First-principles data

formula & symmetry & system & method & result \\
\hline
orthorhombic FeAlSi$_2$(111) & No. 63 & terminated by Si over Al & r2SCAN & WF 4.42 eV \\
Sn$_{0.619}$Mo$_{0.381}$S$_2$ & No. 164 & configurationally random alloy & r2SCAN+rVV10 & average tin–sulfur nearest-neighbour (NN) separation 2.57 angstrom; average molybdenum–sulfur nearest-neighbour (NN) separation 2.47 angstrom \\
cubic MgZrIrIn & No. 216 & $\mathrm{H_{i}}$, Δμ at the growth limit of lowest defect ΔH$_f$ & r2SCAN with HSE06 band edges & defect formation energy at mid-gap 1.16 eV \\
La4PtAu3 & Pmm2 & (011) surface, ending in half a plane of Au over La & r2SCAN & WF 2.83 eV \\